Calculated properties

| Crystal | Symmetry | Theory | Result |
|---|---|---|---|
| tetragonal Cs₃Na₄RbSe₂Te₂ | No. 107 | DFT (r2SCAN) | hole effective mass (harmonic mean over directions) 1.088 m0; highest zone-center phonon frequency of the computed cell 200.2 cm⁻¹; energy relative to the composition-weighted average of Rb₂Na₂SeTe and Cs₂Na₂SeTe in their P4mm forms 0.828 meV per atom |
| monoclinic Ag₃C₃N₃STe₂ | No. 8 | MVS | hole effective mass (harmonic mean over directions) 0.615 m0 |